{"formula": "amorphous InGaZnO4", "case": "O atom (bonded to 1 In and 2 Ga; 3.17 Å from the defect) at interstitial H (charge +1; as a hydroxyl; nearest metals In at 2.6 Å, In at 2.7 Å, Ga at 3.0 Å, Ga at 3.0 Å and Zn at 3.4 Å)", "xc": "r²SCAN", "remark": "not checked against measurements; a learned potential made the glass; without the cell's charged background, about 0.2 eV higher per unit of positive charge; with the core hole its sign may differ", "initial-state O 1s binding-energy shift (relative to its element's mean in the defect-free film) [eV]": 0.43, "initial-state O 1s binding-energy shift (relative to the same atom without the defect) [eV]": 0.07}